DFT results

r2SCAN meta-GGA gives TiHfCSb (P63mc, #186) a basal-plane ρe-ph at 300 K of 24.52 μΩ cm, a phonon resistivity ρph parallel to c at T = 300 K of 40.73 μΩ cm, a total EPC strength λ of 0.597 and an electron mean free path at 300 K of 4.432 nm.
r2SCAN meta-GGA gives the magnesium cadmium zinc sulfide MgCdZnS3 (P3m1, #156) (-2.4% (0001) biaxial strain) a mean atomic volume of 21.8 Å³/atom.
N12 gives pyrite-type SiN2 (+1% strain applied along the [111] axis) (remark: without LO-TO splitting) an ω_max(Γ) of 1018 cm-1.
r2SCAN meta-GGA predicts that BiAuOSe (Cmme, #67) has a crystal density of 10.59 g cm⁻³, a nearest-neighbor distance averaged over all atoms of 2.435 Å, a cell length a of 5.657 Å, a b of 5.702 Å, a unit cell dimension c of 9.739 Å and an average distance from the Se site to its 2 nearest neighbors of 2.516 Å.
PET-OMat-S (machine-learned potential) gives KNa2Au3SbP (R3m) a lowest q = 0 optical phonon frequency ν_opt (minus sign if imaginary) of 34.80 cm-1.
PET-OMat-S (machine-learned potential) gives AlGaNAs (R3m, #160) a mean atomic volume of 16.8 Å³/atom.
vdW-DF3-opt1 gives the yttrium scandium indium nitride Y2ScInN4 (P4/mmm, #123) (+1.5% (001) biaxial strain) a mean atomic volume of 13.6 Å³/atom.
AK13 gives ordered GaP0.6As0.4 (Cm, #8) (remark: doubtful) an average electron effective mass of 0.26 m_0.